{"compound": "orthorhombic intermetallic Ti2Rh2Zn", "space_group": "#71", "method": "DFT-r2SCAN", "reflectance dip wavelength [nm]": 630, "minimum reflectance of the dip [%]": 49}
{"compound": "rhombohedral Sn7Te10 (tin telluride)", "space_group": "#166", "method": "r2SCAN+rVV10", "reflectance dip wavelength [nm]": 600, "minimum reflectance of the dip [%]": 42}
{"compound": "BaIr2Ge2", "space_group": "Fddd", "method": "DFT-r2SCAN", "reflectance dip wavelength [nm]": 700, "minimum reflectance of the dip [%]": 35}
{"compound": "monoclinic Ba2VSe5 (barium vanadium selenide)", "space_group": "#8", "method": "r2SCAN+rVV10", "reflectance dip wavelength [nm]": 400, "minimum reflectance of the dip [%]": 22}
{"compound": "cubic intermetallic ZrPtCuZn", "space_group": "#216", "method": "DFT-r2SCAN", "reflectance dip wavelength [nm]": 590, "minimum reflectance of the dip [%]": 32}
{"compound": "ZrFeNiAl", "space_group": "F-43m", "method": "DFT-r2SCAN", "reflectance dip wavelength [nm]": 490, "minimum reflectance of the dip [%]": 43}
{"compound": "Sc5Rh6In", "space_group": "Cmmm", "method": "DFT-r2SCAN", "reflectance dip wavelength [nm]": 440, "minimum reflectance of the dip [%]": 31}
{"compound": "monoclinic La6OsPt2Cl3 (lanthanum osmium platinum chloride)", "space_group": "#12", "method": "r2SCAN+rVV10", "reflectance dip wavelength [nm]": 570, "minimum reflectance of the dip [%]": 21}
{"compound": "tetragonal intermetallic LaY2Ni", "space_group": "#123", "method": "DFT-r2SCAN", "reflectance dip wavelength [nm]": 570, "minimum reflectance of the dip [%]": 58}
{"compound": "trigonal MgIrZnSi (magnesium iridium zinc silicide)", "space_group": "#164", "method": "DFT-r2SCAN", "reflectance dip wavelength [nm]": 460, "minimum reflectance of the dip [%]": 42}
{"compound": "Mn2CuSb3", "space_group": "P-4m2", "method": "DFT-r2SCAN", "reflectance dip wavelength [nm]": 550, "minimum reflectance of the dip [%]": 52}
{"compound": "orthorhombic intermetallic La2RuPd", "space_group": "#38", "method": "DFT-r2SCAN", "reflectance dip wavelength [nm]": 400, "minimum reflectance of the dip [%]": 46}